DFT results

1. gas-phase dissociative ionization e⁻ + GePhCl3 → GePhCl2 + Cl⁺ + 2 e⁻: PBE0-D3(BJ)//ωB97X-D3(BJ) (remark: not checked against measurements) thermodynamic threshold energy at 0 K 16.88 eV
2. cubic CaF$_2$ [No. 225], S substituting for F (S$_{\mathrm{F}}$): r2SCAN with HSE06 band edges (remark: such peaks were too low in GaN; this method missed its lab check on levels) free-to-bound emission peak (radiative hole capture, initial q = -1) 3.42 eV
3. rutile SnO$_2$ [No. 136], Na substituting for Sn (Na$_{\mathrm{Sn}}$), -3 charge state, 1 × 10²⁰ defects per cm³, excluding scattering by free carriers, isotropic average: PBEsol (partly with r2SCAN force constants) + T-matrix and Boltzmann transport (remark: the same calculation in r2SCAN missed its lab check on dopants that give free carriers; the defect's scattering is probably a little low; the change in the bonds probably reaches beyond the atoms calculated) lattice thermal conductivity (LTC) at T = 200 K 38.9 W m⁻¹ K⁻¹, lattice thermal conductivity (LTC) at T = 400 K 20.6 W m⁻¹ K⁻¹, lattice thermal conductivity (LTC) at T = 600 K 14.1 W m⁻¹ K⁻¹
4. gaseous tris(dimethylamido)aluminium dimer ([Al(NMe2)3]2), N atom (bonded to 2 C and 2 Al; one of 2 alike), isolated-molecule calculation: HSE06 ΔSCF on r2SCAN+rVV10 geometries (remark: its lab check passed, but lacked some of these elements) N 1s binding energy (referenced to the vacuum level, calibrated to one measured line) 404.29 eV, N 1s chemical shift referenced to the nitrogen atom bonded to 3 H in the free NH$_3$ molecule -1.23 eV
5. polar orthorhombic (Pca21) Hf0.5Zr0.5O2 with Sc on 6.25% of the cation sites and compensating vacancies on 1.56% of the O sites, (111) film at -3% biaxial strain, one quasi-random Hf15Zr15Sc2O63 cell, uniform polarization reversal through the tetragonal structure: r2SCAN (remark: not checked against measurements; probably an upper bound) activation barrier for ferroelectric switching 20.8 meV per formula unit
6. InGaZnO$_4$ quenched into the amorphous state at 270 K ps⁻¹, O atom (bonded to 1 In, 1 Ga and 1 Zn; 3.71 Å from the defect) at an O vacancy holding one H (charge -1; as H on metal; the missing O was bonded to 2 In, 1 Ga and 1 Zn; nearest metals In at 1.9 Å, Ga at 1.9 Å, Zn at 2.0 Å, In at 2.7 Å and Ga at 3.6 Å): LAK on r2SCAN geometries (remark: such values missed their lab check; a learned potential made the glass; it may ionize in a larger cell; metals trap two of the electrons, and in HSE06 such forms are almost never as stable as charge +1) electric quadrupole coupling constant C_Q of the O-17 nucleus 5.15 MHz
7. P21/c HfO$_2$ co-doped with 12.5% Gd and 6.25% Ce on the cation sublattice, charge-compensated by vacancies on 3.12% of O sites, zero stress, one Hf$_{26}$Gd$_4$Ce$_2$O$_{62}$ special quasirandom structure (SQS): r2SCAN (remark: not checked against measurements) shortest lattice parameter of the pseudocubic cell 5.210 Å, intermediate pseudocubic lattice parameter 5.215 Å, longest edge of the pseudocubic cell 5.382 Å
8. product complex of the gas-phase abstraction Rh(acac)3 + OH → Rh(CH3C(O)CHC(CH2)O)(acac)2 + H2O, doublet; acac: acetylacetonate: ωB97M-V//ωB97X-D3(BJ) (remark: not checked against measurements) H$_{rel}$ (298 K, separated reactants as zero) -123.5 kJ/mol